Q: What does DFT-LDA give for Nb2VSnO8 (Imm2)?
A: The electronic DOS in a window of about ±0.4 eV centered on the Fermi energy is 0.438 states/eV per atom, the electron spin polarization in an energy window around E$_{F}$ is 39.87 % and the largest atomic spin magnetic moment is 1.682 μ_B.